[r²SCAN] a-Si27.5Y10.2O46.8N15.6 (remark: a learned potential made the glass): ΔE_form = -2.630 eV atom⁻¹